RbTeSe in C2 by r2SCAN+rVV10 -> 4p orbital population per Rb atom (occupied states) 6.0, DOS-weighted average of E − E_VBM over occupied Rb 4p states -11.06 eV, 5s orbital population per Te atom (occupied states) 1.9, DOS-weighted average of E − E_VBM over occupied Te 5s states -11.04 eV, 5p orbital population per Te atom (occupied states) 4.1, DOS-weighted average of E − E_VBM over occupied Te 5p states -2.71 eV
triclinic C8H6ClN3O2S4 in P-1, #2 by r2SCAN+rVV10 -> 2p orbital population per N atom (occupied states) 3.4, DOS-weighted average of E − E_VBM over occupied N 2p states -4.03 eV, 3p orbital population per S atom (occupied states) 3.4, DOS-weighted average of E − E_VBM over occupied S 3p states -4.01 eV, 3p orbital population per Cl atom (occupied states) 5.0, DOS-weighted average of E − E_VBM over occupied Cl 3p states -3.60 eV
monoclinic Mn11TiZr in Cm, #8 by r2SCAN -> 4d orbital population per Zr atom (occupied states) 3.2, E_F-referenced center of mass of the occupied Zr 4d partial DOS -1.81 eV, 3d orbital population per Ti atom (occupied states) 3.0, E_F-referenced center of mass of the occupied Ti 3d partial DOS -1.33 eV, 3d orbital population per Mn atom (occupied states) 5.6, E_F-referenced center of mass of the occupied Mn 3d partial DOS -3.16 eV
hexagonal Al3PdZr2 in P63/mmc, #194 by r2SCAN -> 4d orbital population per Zr atom (occupied states) 3.1, E_F-referenced center of mass of the occupied Zr 4d partial DOS -1.65 eV, 4d orbital population per Pd atom (occupied states) 9.2, E_F-referenced center of mass of the occupied Pd 4d partial DOS -3.82 eV, 3p orbital population per Al atom (occupied states) 2.3, E_F-referenced center of mass of the occupied Al 3p partial DOS -3.17 eV
Zr2CoCuZn in P21/m by r2SCAN -> 4d orbital population per Zr atom (occupied states) 3.3, E_F-referenced center of mass of the occupied Zr 4d partial DOS -2.04 eV, 3d orbital population per Co atom (occupied states) 7.9, E_F-referenced center of mass of the occupied Co 3d partial DOS -1.97 eV, 3d orbital population per Cu atom (occupied states) 9.7, E_F-referenced center of mass of the occupied Cu 3d partial DOS -3.52 eV
rhombohedral Ga2MgPd4Sc in R-3m, #166 by r2SCAN -> 4p orbital population per Ga atom (occupied states) 2.5, E_F-referenced center of mass of the occupied Ga 4p partial DOS -3.33 eV
tetragonal FeRhZr2 in P4/mmm, #123 by r2SCAN -> 4d orbital population per Zr atom (occupied states) 3.0, E_F-referenced center of mass of the occupied Zr 4d partial DOS -2.55 eV, 3d orbital population per Fe atom (occupied states) 6.9, E_F-referenced center of mass of the occupied Fe 3d partial DOS -1.83 eV, 4d orbital population per Rh atom (occupied states) 8.3, E_F-referenced center of mass of the occupied Rh 4d partial DOS -3.20 eV
orthorhombic CuNi6Rh5 in Cmmm, #65 by r2SCAN -> 3d orbital population per Ni atom (occupied states) 8.7, E_F-referenced center of mass of the occupied Ni 3d partial DOS -2.25 eV, 4d orbital population per Rh atom (occupied states) 8.3, E_F-referenced center of mass of the occupied Rh 4d partial DOS -3.01 eV, 3d orbital population per Cu atom (occupied states) 9.7, E_F-referenced center of mass of the occupied Cu 3d partial DOS -2.80 eV
triclinic C18H28MnN6O2S2 in P-1, #2 by r2SCAN+rVV10 -> 2p orbital population per C atom (occupied states) 2.7, DOS-weighted average of E − E_VBM over occupied C 2p states -6.32 eV, 2p orbital population per O atom (occupied states) 4.6, DOS-weighted average of E − E_VBM over occupied O 2p states -5.85 eV, 3p orbital population per S atom (occupied states) 4.3, DOS-weighted average of E − E_VBM over occupied S 3p states -3.23 eV
Sc8CP3S4 in R-3m by r2SCAN -> 3d orbital population per Sc atom (occupied states) 1.8, E_F-referenced center of mass of the occupied Sc 3d partial DOS -3.52 eV, 2p orbital population per C atom (occupied states) 3.5, E_F-referenced center of mass of the occupied C 2p partial DOS -2.50 eV, 3p orbital population per P atom (occupied states) 4.1, E_F-referenced center of mass of the occupied P 3p partial DOS -3.47 eV
monoclinic CsO3RbTi in C2/c, #15 by r2SCAN -> 5p orbital population per Cs atom (occupied states) 5.9, DOS-weighted average of E − E_VBM over occupied Cs 5p states -7.54 eV, 4p orbital population per Rb atom (occupied states) 6.0, DOS-weighted average of E − E_VBM over occupied Rb 4p states -9.69 eV, 3d orbital population per Ti atom (occupied states) 2.1, DOS-weighted average of E − E_VBM over occupied Ti 3d states -2.27 eV
CaAu6Sb2 in C2/m by r2SCAN -> 5d orbital population per Au atom (occupied states) 9.7, E_F-referenced center of mass of the occupied Au 5d partial DOS -4.60 eV, 5s orbital population per Sb atom (occupied states) 1.8, E_F-referenced center of mass of the occupied Sb 5s partial DOS -9.57 eV, 5p orbital population per Sb atom (occupied states) 3.6, E_F-referenced center of mass of the occupied Sb 5p partial DOS -3.72 eV
MoTe2 in P-6m2 by r2SCAN+rVV10 -> 4d orbital population per Mo atom (occupied states) 5.4, DOS-weighted average of E − E_VBM over occupied Mo 4d states -2.27 eV, 5s orbital population per Te atom (occupied states) 1.8, DOS-weighted average of E − E_VBM over occupied Te 5s states -11.30 eV, 5p orbital population per Te atom (occupied states) 4.1, DOS-weighted average of E − E_VBM over occupied Te 5p states -3.03 eV
tetragonal Cu2Pd5Y2Zn in P4/mbm, #127 by r2SCAN -> 4d orbital population per Y atom (occupied states) 2.0, E_F-referenced center of mass of the occupied Y 4d partial DOS -3.08 eV, 4d orbital population per Pd atom (occupied states) 9.4, E_F-referenced center of mass of the occupied Pd 4d partial DOS -3.17 eV, 3d orbital population per Cu atom (occupied states) 9.7, E_F-referenced center of mass of the occupied Cu 3d partial DOS -3.21 eV
Ca5SnSe6 in C2/m by r2SCAN+rVV10 -> 5s orbital population per Sn atom (occupied states) 1.9, DOS-weighted average of E − E_VBM over occupied Sn 5s states -5.04 eV, 5p orbital population per Sn atom (occupied states) 1.7, 4p orbital population per Se atom (occupied states) 5.3, DOS-weighted average of E − E_VBM over occupied Se 4p states -2.15 eV
ScH3 in Fm-3m by r2SCAN -> 3d orbital population per Sc atom (occupied states) 2.0, E_F-referenced center of mass of the occupied Sc 3d partial DOS -5.04 eV, 1s orbital population per H atom (occupied states) 1.2, E_F-referenced center of mass of the occupied H 1s partial DOS -6.25 eV
Rb2WClF6 in P1 by r2SCAN+U -> 2p orbital population per F atom (occupied states) 5.5, DOS-weighted average of E − E_VBM over occupied F 2p states -5.02 eV
orthorhombic Co3GaMn2 in Cmmm, #65 by r2SCAN -> 3d orbital population per Mn atom (occupied states) 5.7, E_F-referenced center of mass of the occupied Mn 3d partial DOS -2.33 eV, 3d orbital population per Co atom (occupied states) 7.9, E_F-referenced center of mass of the occupied Co 3d partial DOS -1.98 eV, 4s orbital population per Ga atom (occupied states) 1.2, E_F-referenced center of mass of the occupied Ga 4s partial DOS -7.42 eV
rhombohedral C8H24As6BiN2RbS12 in R-3, #148 by r2SCAN+rVV10 -> 2p orbital population per N atom (occupied states) 2.3, DOS-weighted average of E − E_VBM over occupied N 2p states -7.42 eV, 1s orbital population per H atom (occupied states) 0.6, DOS-weighted average of E − E_VBM over occupied H 1s states -6.49 eV, 3p orbital population per S atom (occupied states) 4.5, DOS-weighted average of E − E_VBM over occupied S 3p states -2.22 eV
CrRuSb6 in C2/m by r2SCAN+rVV10 -> 5p orbital population per Sb atom (occupied states) 3.3, E_F-referenced center of mass of the occupied Sb 5p partial DOS -2.55 eV
monoclinic CsF6MoNa2 in P21/c, #14 by r2SCAN+U -> 5p orbital population per Cs atom (occupied states) 5.9, DOS-weighted average of E − E_VBM over occupied Cs 5p states -7.53 eV, 4d orbital population per Mo atom (occupied states) 3.9, DOS-weighted average of E − E_VBM over occupied Mo 4d states -2.44 eV, 2p orbital population per F atom (occupied states) 5.7, DOS-weighted average of E − E_VBM over occupied F 2p states -4.16 eV
orthorhombic CuHfRhZr in Amm2, #38 by r2SCAN -> 5d orbital population per Hf atom (occupied states) 3.0, E_F-referenced center of mass of the occupied Hf 5d partial DOS -2.46 eV, 4d orbital population per Zr atom (occupied states) 3.1, E_F-referenced center of mass of the occupied Zr 4d partial DOS -2.29 eV, 4d orbital population per Rh atom (occupied states) 8.3, E_F-referenced center of mass of the occupied Rh 4d partial DOS -3.20 eV
orthorhombic Co6Mn5Sb in Immm, #71 by r2SCAN -> 5p orbital population per Sb atom (occupied states) 3.7, E_F-referenced center of mass of the occupied Sb 5p partial DOS -5.08 eV
monoclinic AlSb2Ti8 in C2/m, #12 by r2SCAN -> 5p orbital population per Sb atom (occupied states) 3.8, E_F-referenced center of mass of the occupied Sb 5p partial DOS -3.74 eV
orthorhombic K3NbS4 in Pnma, #62 by r2SCAN+rVV10 -> 3p orbital population per K atom (occupied states) 6.0, DOS-weighted average of E − E_VBM over occupied K 3p states -12.81 eV, 4d orbital population per Nb atom (occupied states) 3.9, 3p orbital population per S atom (occupied states) 4.8, DOS-weighted average of E − E_VBM over occupied S 3p states -1.43 eV
Cs2CoPd3F12 in P-1 by r2SCAN+U -> 5p orbital population per Cs atom (occupied states) 6.0, DOS-weighted average of E − E_VBM over occupied Cs 5p states -7.06 eV, 3d orbital population per Co atom (occupied states) 7.1, DOS-weighted average of E − E_VBM over occupied Co 3d states -2.70 eV, 4d orbital population per Pd atom (occupied states) 8.0, DOS-weighted average of E − E_VBM over occupied Pd 4d states -2.81 eV
hexagonal Al2Cu3Zr3 in P63/mcm, #193 by r2SCAN -> 4d orbital population per Zr atom (occupied states) 3.1, E_F-referenced center of mass of the occupied Zr 4d partial DOS -1.93 eV, 3d orbital population per Cu atom (occupied states) 9.6, E_F-referenced center of mass of the occupied Cu 3d partial DOS -3.86 eV, 3p orbital population per Al atom (occupied states) 2.6, E_F-referenced center of mass of the occupied Al 3p partial DOS -3.59 eV
triclinic C13H17NOS in P-1, #2 by r2SCAN+rVV10 -> 2p orbital population per N atom (occupied states) 3.1, DOS-weighted average of E − E_VBM over occupied N 2p states -5.67 eV, 3p orbital population per S atom (occupied states) 4.4, DOS-weighted average of E − E_VBM over occupied S 3p states -1.33 eV
monoclinic CeCs2Li2Se4 in C2/m, #12 by r2SCAN+rVV10 -> 5p orbital population per Cs atom (occupied states) 6.0, DOS-weighted average of E − E_VBM over occupied Cs 5p states -8.03 eV, 5d orbital population per Ce atom (occupied states) 2.1, 4f orbital population per Ce atom (occupied states) 1.0, DOS-weighted average of E − E_VBM over occupied Ce 4f states -0.68 eV, 4p orbital population per Se atom (occupied states) 4.9
monoclinic Na2O6TiV2 in C2/m, #12 by r2SCAN+U -> 3d orbital population per Ti atom (occupied states) 1.9, DOS-weighted average of E − E_VBM over occupied Ti 3d states -5.04 eV, 3d orbital population per V atom (occupied states) 3.1, DOS-weighted average of E − E_VBM over occupied V 3d states -2.46 eV, 2p orbital population per O atom (occupied states) 5.0, DOS-weighted average of E − E_VBM over occupied O 2p states -4.22 eV
monoclinic MnTe4V2 in C2/m, #12 by r2SCAN -> 3d orbital population per Mn atom (occupied states) 5.4, E_F-referenced center of mass of the occupied Mn 3d partial DOS -3.90 eV, 3d orbital population per V atom (occupied states) 3.8, E_F-referenced center of mass of the occupied V 3d partial DOS -1.76 eV, 5s orbital population per Te atom (occupied states) 1.8, E_F-referenced center of mass of the occupied Te 5s partial DOS -11.57 eV
monoclinic Al4FeY in P21/m, #11 by r2SCAN -> 4d orbital population per Y atom (occupied states) 2.3, E_F-referenced center of mass of the occupied Y 4d partial DOS -2.39 eV, 3d orbital population per Fe atom (occupied states) 7.0, E_F-referenced center of mass of the occupied Fe 3d partial DOS -2.08 eV, 3p orbital population per Al atom (occupied states) 2.2, E_F-referenced center of mass of the occupied Al 3p partial DOS -3.33 eV